r2SCAN meta-GGA predicts that an In atom (bonded to 5 O; to 6 O without the defect; 3.20 Å from the defect) at an O vacancy holding two H (charge 0; as two H on metals; the missing O was bonded to 2 In and 1 Zn; nearest metals In at 2.1 Å, In at 2.5 Å, Zn at 2.5 Å, Zn at 2.6 Å and Zn at 3.7 Å) in a-InGaZnO4 (low density, 4.75 g/cc) (remark: not checked against measurements; a learned potential made the glass; with the core hole its sign may differ) has an In 1s BE shift (initial state only) vs. mean In BE of the defect-free film of 0.56 eV and an initial-state contribution to the In 1s binding energy shift, referenced to the same atom with no defect present of 0.07 eV.
r2SCAN meta-GGA gives an In atom (bonded to 6 O; 3.41 Å from the defect) at interstitial H (charge +1; as a hydroxyl; nearest metals In at 2.6 Å, In at 2.6 Å, In at 2.7 Å, In at 3.1 Å and In at 3.3 Å) in amorphous In2O3 (remark: not checked against measurements; a learned potential made the glass; without the cell's charged background, about 0.2 eV higher per unit of positive charge; with the core hole its sign may differ) an In 1s BE shift (initial state only) vs. mean In BE of the defect-free film of 0.12 eV and an initial-state contribution to the In 1s binding energy shift, referenced to the same atom with no defect present of 0.15 eV.
r2SCAN meta-GGA gives an In atom (neighbours O at 2.02, 2.07, 2.17, 2.22, 2.35 and 2.49 Å; nearest metal In at 3.09 Å; 2.64 Å from the defect) at interstitial H (charge +1; as a hydroxyl; nearest metals Ga at 2.4 Å, In at 2.6 Å, In at 2.9 Å, In at 2.9 Å and In at 3.1 Å) in amorphous In-Ga-Zn oxide (In:Ga:Zn = 3:2:1) (remark: not checked against measurements; a learned potential made the glass; includes a lasting rearrangement of the glass; without the cell's charged background, about 0.2 eV higher per unit of positive charge; with the core hole its sign may differ) an In 1s BE shift (initial state only) vs. mean In BE of the defect-free film of 0.25 eV and an initial-state contribution to the In 1s binding energy shift, referenced to the same atom with no defect present of 0.51 eV.
r2SCAN meta-GGA predicts that an In atom (bonded to 6 O; to 5 O without the defect; 3.38 Å from the defect) at an O vacancy holding one H (charge +1; as H on metal; the missing O was bonded to 3 In and 1 Ga; nearest metals Ga at 1.7 Å, In at 2.2 Å, In at 2.5 Å, Ga at 3.3 Å and In at 3.4 Å) in amorphous InGaO_x (In/Ga = 3/1) (remark: not checked against measurements; a learned potential made the glass; without the cell's charged background, about 0.2 eV higher per unit of positive charge; with the core hole its sign may differ) has an In 1s BE shift (initial state only) vs. mean In BE of the defect-free film of 0.04 eV and an initial-state contribution to the In 1s binding energy shift, referenced to the same atom with no defect present of 0.07 eV.